Task: estimate the DD-PBE0 on HSE06 geometries result for a pair made of substitutional Cl on the O site and substitutional N on the O site in beta-Ga₂O₃ [#12] (charge +1, spin 1/2, on the O site with 3 Ga at a mean 1.91 Å and the O site with 3 Ga at a mean 1.87 Å, about C1 symmetry, nucleus: Cl with 3 Ga at 2.28 to 2.41 Å, part of the defect, 3.15 Å from the atom with the most spin) (remark: the isotropic part lacks core polarization).
Answer: ³⁵Cl isotropic HFCC -0.01 MHz and anisotropic ³⁵Cl hyperfine parameter b (A∥ = a + 2b) 1.33 MHz